Computed values

With HSE06+D3(BJ), we obtain for YCdNS [No. 166] a computed E_gap of 1.45 eV.
Calculations on Mg₂Cd₄ZnTe₇ [No. 160] with HSE06 yield a computed E_gap of 1.82 eV.
With HSE06, we obtain for Ti₂MoAlN₂ [No. 44] (at 4 GPa) a computed E_gap of 0.00 eV.
In the lab, unstrained ZnSe (sphalerite, F-43m) shows a band gap of 2.58 eV (at Γ). Calculations on ZnSe [No. 225] (+3% biaxial (001) strain at constant perpendicular cell length) with WC yield a computed E_gap of 0.00 eV.
With HSE06, we obtain for PtPbBiO₆ [No. 149] (+2.4% (0001) biaxial strain) a computed E_gap of 0.00 eV.
Calculations on CsRbLi₂Hg₂Te₄ [No. 35] with RS-DDH yield a computed E_gap of 2.80 eV.
With LC-ωPBE, we obtain for CsScGeBr₃Cl₃ [No. 1] a computed E_gap of 9.16 eV.
With rVV10, we obtain for ordered WSe₁.₅Te₀.₅ [No. 156] (+3% biaxial (0001) strain at constant perpendicular cell length) a computed E_gap of 0.39 eV.
Calculations on BaRuNiO₆ [No. 149] with HSE06 yield a computed E_gap of 1.45 eV.
With PBEsol, we obtain for Hg₃SbI₃ [No. 6] a computed E_gap of 0.27 eV.
Calculations on K₂Mg₂PSb [No. 99] with PBEsol yield a computed E_gap of 1.18 eV.
With r2SCAN, we obtain for In6As5Sb [P3m1] a computed E_gap of 0.00 eV.
With MS2, we obtain for Zr₄C₂SbTe [No. 187] a computed E_gap of 0.00 eV.
Calculations on Zr₃S₄Te₂ [No. 156] with HSE06 yield a computed E_gap of 0.00 eV.
Calculations on KAg₃ZrSe₄ [No. 215] (uniaxial strain ε = +0.8% along [110]) with r2SCAN yield a computed E_gap of 1.53 eV.
Calculations on Cu₃AsTe₄ [No. 121] (uniaxial strain ε = -1% along [100]) with HISS yield a computed E_gap of 0.00 eV.
With r2SCAN, we obtain for Hf6MoWCo4 [I4/mmm] (on the lattice of Al6MoWCo4) a computed E_gap of 0.00 eV.
With r2SCAN0, we obtain for W₃MoS₃Se₅ [No. 156] (at 4.5 GPa) a computed E_gap of 1.54 eV.
Calculations on Y₂SiS [No. 123] (same cell size and shape as Y₂SiSe) with HSEsol yield a computed E_gap of 0.00 eV.
Calculations on NaK₂P [No. 225] with HSEsol yield a computed E_gap of 0.78 eV.
Calculations on LaAgSi [No. 109] (+2.4% biaxial (001) strain at constant perpendicular cell length) with HSE06 yield a computed E_gap of 0.00 eV.
With HISS, we obtain for CsInI₂ [No. 15] a computed E_gap of 3.11 eV.
Calculations on InAuNiSn [P3m1] with HSEsol+SOC yield a computed E_gap of 0.00 eV.
Measurements on unstrained AgIn2 (C16, I4/mcm) find a band gap of 0 eV (a metal, no gap). With TASK, we obtain for φ-AgIn2 [I4/mcm] (-1% biaxial strain in the (001) plane) a computed E_gap of 0.00 eV.